gas-phase abstraction from InF3 by SiH3 to form InF2 and SiH3F was studied in PW6B95-D3(BJ)//ωB97X-D3(BJ), where its enthalpy of reaction at 298 K equals -208.4 kJ mol⁻¹.

the gas-phase transition state en route from MoOCl3 and SiH4 to the addition product MoH(SiH3O)Cl3 (doublet path) was studied in ωB97X-D3(BJ), where its magnitude of the imaginary vibrational frequency equals 416 1/cm, its molybdenum–silicon interatomic distance for the additional bond joining the reactants equals 2.80 Å, its Mayer bond index of the additional Mo–Si bond joining the two reactants equals 0.25, its Hirshfeld charge of the first reactant fragment equals -0.09 e and its total spin population on the atoms of the first reactant equals 1.00.

An O atom (of a hydroxyl; neighbours Ga at 1.88 Å (which has 4 O), Zn at 2.27 Å (5 O); H at 0.983 Å; 0.98 Å from the defect) at interstitial H (charge -1; as a hydroxyl; nearest metals Zn at 2.2 Å, Ga at 2.4 Å, Ga at 2.6 Å, In at 2.7 Å and Ga at 3.1 Å) in InGaZnO4 in the amorphous phase was studied in r²SCAN (remark: not checked against measurements; a learned potential made the glass; the structure isn't a minimum in HSE06; metals trap two of the electrons, and in HSE06 such forms are almost never as stable as charge +1; includes a lasting rearrangement of the glass; without the cell's charged background, about 0.2 eV higher per unit of positive charge; with the core hole its sign may differ), where its initial-state O 1s binding energy relative to the average for oxygen in the defect-free film equals 0.73 eV and its initial-state oxygen 1s core-electron binding energy minus that of the same atom without the defect equals 0.88 eV.

Within PBEsol, one Ru adatom on the clean monoclinic HfO2(-111) surface (unreacted with the surface) (remark: the same calculation in r2SCAN+rVV10 missed its lab check; rests on an intact structure that is metastable against reacting with the surface) is found to have an energy required to remove the adatom from the surface to vacuum as a free atom of 3.39 eV.

Within harmonic transition-state theory on rev-vdW-DF2, TaH(CH3)3Cl* → Ta(CH3)3Cl* + H* on the Al-terminated Al3Ta(110) surface (remark: this method missed its lab check on barriers) is found to have a log10 of the forward rate constant in s⁻¹ at 200 °C of 7.7, a log10 of the forward rate constant in s⁻¹ at 300 °C of 8.7, a log10 of the forward rate constant in s⁻¹ at 400 °C of 9.4 and a log10 of the site-normalized backward rate constant in s⁻¹ at unit coverages, 300 °C of 9.3.

An O atom (bonded to 3 Ga; 1.84 Å from the defect) at interstitial H (charge -1; as a hydroxyl; nearest metals Ga at 2.6 Å, Ga at 2.6 Å, In at 2.8 Å, Ga at 3.1 Å and Ga at 3.1 Å) in amorphous indium-gallium oxide (1:5 In:Ga) was studied in r²SCAN (remark: such values missed their lab check; a learned potential made the glass; metals trap two of the electrons, and in HSE06 such forms are almost never as stable as charge +1), where its ¹⁷O quadrupolar coupling constant C_Q equals 4.58 MHz and its quadrupole asymmetry parameter η equals 0.23.

An O atom (bonded to 1 In, 1 Ga and 2 Zn; 2.76 Å from the defect) at an O vacancy (charge 0; the missing O was bonded to 2 In and 1 Ga; nearest metals Ga at 1.6 Å, In at 1.9 Å, In at 2.6 Å, Zn at 2.7 Å and Zn at 2.9 Å) in amorphous In-Ga-Zn-O (In:Ga:Zn = 2:1:1) was studied in LAK on r2SCAN geometries (remark: such values missed their lab check; a learned potential made the glass), where its ¹⁷O quadrupolar coupling constant C_Q equals -1.46 MHz.

Within harmonic transition-state theory on rev-vdW-DF2, the reaction Ru(C2H5)Cp(CO)2* → Ru(CH3CH)Cp(CO)2* + H* on Ru(0001) (remark: this method missed its lab check on barriers) is found to have a log10 of the forward rate constant in s⁻¹ at 200 °C of 11.5, a log10 of the forward rate constant in s⁻¹ at 300 °C of 11.8, a log10 of the forward rate constant in s⁻¹ at 400 °C of 12.0, a log10 of the site-normalized backward rate constant in s⁻¹ at unit coverages, 300 °C of 4.9 and a reactive sticking coefficient at 300 °C (log10) of 0.0.

The band of the O-H stretch of hydrogen-bonded OH bonded to two Al (the lower in wavenumber of 2 such; one mode per cell) at the reacting site after the step O-H* + SiMe3(NMe2) → O-SiMe3* + HNMe2 on hydroxyl-terminated α-Al2O3(0001) (15.3 μ-OH/nm²) (1.4 nm² cell) was studied in r2SCAN+rVV10 (remark: such values missed their lab check in r2SCAN+rVV10; the product may have lower forms), where its harmonic vibrational wavenumber ν̃ equals 3701 1/cm and its vibrational wavenumber in the harmonic approximation with hydrogen exchanged for deuterium equals 2693 1/cm.

the reaction CH4* → CH3* + H* on Mo(110) precovered with 5.3 CH3 per nm² (1.12 nm² cell) was studied in optB88-vdW//rev-vdW-DF2 (remark: the same calculation in rev-vdW-DF2 missed its lab check on clean surfaces' barriers; the barrier may be too high, as the path starts above the reactants' lowest state), where its intrinsic activation energy of the surface step, from the adsorbed reactant equals 1.04 eV, its reverse activation barrier from the separately adsorbed products equals 0.99 eV, its saddle-point energy with respect to the gaseous reactant equals 0.87 eV and its coverage-induced shift of the transition-state energy from its clean-surface value, both relative to the gas phase equals 0.22 eV.

gaseous Mo(EtCp)2 (name: bis(ethylcyclopentadienyl)molybdenum) was studied in binary-encounter-Bethe (BEB) theory on Hartree-Fock orbitals with an ωB97M-V threshold (remark: not checked against measurements; Hartree-Fock's electronic state may differ from DFT's), where its total ionization cross section at an incident electron energy of 50 eV equals 35.9 Å², its total ionization cross section at an incident electron energy of 70 eV equals 37.8 Å², its total ionization cross section at an incident electron energy of 100 eV equals 36.6 Å², its total ionization cross section at an incident electron energy of 200 eV equals 28.9 Å², its total ionization cross section at an incident electron energy of 500 eV equals 16.9 Å² and its total ionization cross section at an incident electron energy of 1000 eV equals 10.2 Å².

Within rev-vdW-DF2, gaseous W(iPr-amd)(C5Me5)(NtBu) (from the crystal with space group Pnma, 4 formula units per primitive cell) is found to have a molecular dipole moment of 2.50 D, an average W-N bond distance of 2.031 Å and an average W-C bond distance of 2.351 Å.